First-principles data

(101) Co₂PtNi₂Al₅ surface (P4/mmm), 5.5 Å film / PBEsol+DMFT / largest paramagnetic-state d-shell local moment at long times 0.979 Bohr magnetons / maximum equal-time d-shell moment 1.589 Bohr magnetons / quasiparticle mass renormalization 2.053
Ta₄Mn (I4/m) / DFT-PBEsol / average DOS within approximately ±0.2 eV of the Fermi level 0.842 states/eV per atom
(11-20) MgPb₂S₂Se surface (P3m1), 10.1 Å film / DFT (r2SCAN) / surface energy per unit area 0.45 J/m2
(001) Ba₃Au₂Ge₄ surface (C2/m), 9.0 Å film / optB88-vdW (remark: doubtful: it includes the strain energy of another functional's geometry) / surface energy per unit area 0.76 J/m2
(101) Y₃CBi surface (P4/mbm), 7.9 Å film / DFT (r2SCAN) / average DOS within approximately ±0.2 eV of the Fermi level 0.701 states/eV per atom
Ba₂ZrTaO₆ (Fm-3m) / SG4 / bulk modulus B 177 GPa
Mg₆Ga₅Al (Immm), neutral Ga vacancy (V_Ga) (site 1 of 3), 36-atom cell / rMS-RPBEl / average DOS within approximately ±0.4 eV of the Fermi level 0.357 states/eV per atom
YbIn3 (Pm-3m) / DFT (r2SCAN) / E_form -0.48 eV atom⁻¹